Calculated properties

Task: estimate the HSEsol result for a neutral V_Mg center (next to 3 Au, 5 Ca and 4 Mg) in GaAu₂Mg₃Ca₂ in Cm (48-atom simulation cell).
Answer: density of states within about 0.4 eV of the Fermi energy 0.408 states/eV per atom

Task: estimate the GGA-PBEsol result for a neutral Co_Mn center (next to 4 Co, 4 Ni and 4 Pt) in Ni₅Pt₂Co₂Mn₃ in Pm (24-atom simulation cell).
Answer: density of states within about 0.4 eV of the Fermi energy 1.219 states/eV per atom, spin polarization around the Fermi energy -2.47 %, total spin moment per cell 29.95 Bohr magnetons and largest on-site spin moment 3.090 Bohr magnetons

Task: estimate the GGA-PBEsol result for a neutral V_Pd center in Bi₂Pd₆Sr₃Sb in P3̄m1 (36-atom simulation cell).
Answer: density of states within about 0.4 eV of the Fermi energy 0.334 states/eV per atom

Q: What does GGA-PBEsol give for a neutral V_Zn center in GaZnPd₂Sr in I4̄m2 (25-atom simulation cell)?
A: The density of states within about 0.4 eV of the Fermi energy is 0.446 states/eV per atom.

Task: estimate the WC result for a Cd_Pd center in CuNi₂PdSc₄ in R3̄m (1 in every 4 substituted).
Answer: density of states within about 0.4 eV of the Fermi energy 0.738 states/eV per atom

Q: What does SCAN+rVV10 give for a W_Mn center in Heusler Co₂MnSi (1 in every 8 substituted)?
A: The density of states within about 0.4 eV of the Fermi energy is 0.252 states/eV per atom, the spin polarization around the Fermi energy is 98.71 %, the total spin moment per cell is 39 Bohr magnetons and the largest on-site spin moment is 3.277 Bohr magnetons.

Q: What does vdW-DF-cx give for a Ba_La center (8-fold site) in IrLa₄O₇ in C2/m (1 in every 12 substituted)?
A: The density of states within about 0.4 eV of the Fermi energy is 0.362 states/eV per atom.

Task: estimate the r2SCAN+rVV10 result for Al₂Ag₂Co in I4mm.
Answer: density of states within about 0.4 eV of the Fermi energy 0.375 states/eV per atom, spin polarization around the Fermi energy -21.28 % and largest on-site spin moment 1.232 Bohr magnetons

Q: What does r²SCAN give for Hf9Ti3Ga4N2 in I4mm?
A: The density of states within about 0.4 eV of the Fermi energy is 0.881 states/eV per atom and the mixing energy relative to Ti₆Ga₂N and Hf₆Ga₂N in the P4/mmm structure is 3.882 meV per atom.

Q: What does GGA-PBEsol give for a neutral Hf_Ni center in NiPt₂HfSi₄ in Pm (32-atom simulation cell)?
A: The density of states within about 0.4 eV of the Fermi energy is 0.401 states/eV per atom.

Task: estimate the GAM result for BaCu2P4 in Fddd.
Answer: density of states within about 0.4 eV of the Fermi energy 0.141 states/eV per atom

Q: What does GGA-PBEsol give for a neutral V_Zr center in ZrHf₃N₂ in C2/m (36-atom simulation cell)?
A: The density of states within about 0.4 eV of the Fermi energy is 0.679 states/eV per atom.

Task: estimate the vdW-DF3-opt2 result for Au substituting for Ru (next to 8 Al, 2 Co, 1 Ni and 3 Ru) in Ru3CoNi2Al6 in Amm2 (1 in 6).
Answer: density of states within about 0.4 eV of the Fermi energy 0.381 states/eV per atom

Q: What does r²SCAN give for a neutral V_C center in SnTi₄C₂Se in P6̄m2 (32-atom simulation cell)?
A: The density of states within about 0.4 eV of the Fermi energy is 0.512 states/eV per atom.

Task: estimate the DFT-LDA result for Pb substituting for Ca (site 1 of 3) in Ca5Y3S8 in R-3m (1 in 10).
Answer: density of states within about 0.4 eV of the Fermi energy 0.277 states/eV per atom

Task: estimate the OFR2 result for a Pd_Pt center in AlCuPt in P3̄m1 (1 in every 12 substituted).
Answer: density of states within about 0.4 eV of the Fermi energy 0.339 states/eV per atom